Simulation summary

| Crystal | Symmetry | Case | Method | Remark | Result |
|---|---|---|---|---|---|
| the aqueous cleavage of the Si-H bond of SiH(SiH3)F-H (a cluster model of silicon) by OH⁻ | - | 3 further explicit waters, etchant at 1 mol/L, an alternative to the lowest path found, associative path | PBE0-D3(BJ)/SMD//B3LYP-D4 | this method missed its lab check; rough, as a constrained structure stands in for a saddle | Gibbs energy barrier at 25 °C (largest rise from the reactants or any minimum reached first) 40.9 kJ/mol |
| wurtzite ZnO | P63mc | Ag on Zn's site next to Sn on Zn's site, charge +2, spin 1/2, about C1 symmetry, nucleus: Zn with 4 O at 1.94 to 2.00 Å, 3.05 Å from the atom with the most spin | r2SCAN on HSE06 geometries | the sign means little, as η is near 1 | quadrupole coupling eQVzz/h of ⁶⁷Zn -6.46 MHz |
| alpha-Al2O3 | R-3c | C on Al's site next to Ge on Al's site, charge 0, atom: Al with 6 O at 1.86 to 2.19 Å and 1 C at 2.10 Å, 2.1 Å from the defect | PBEsol ΔSCF on r2SCAN geometries | such values missed their lab check, which had only other elements | core-level Al 2p binding-energy shift (relative to the perfect crystal) -0.20 eV |
| germanium | - | nitrogen–vacancy pair (N_Ge–V_Ge), at the measured lattice, charge -1, atom: N with 3 Ge at 1.95 to 1.96 Å, part of the defect | HSE06 ΔSCF on r2SCAN geometries | such values missed their lab check; the ground state's spin is unsure; one k-point can split like atoms by about 0.3 eV | core-level N 1s binding-energy shift (relative to N on Ge's site at charge -1) 0.31 eV |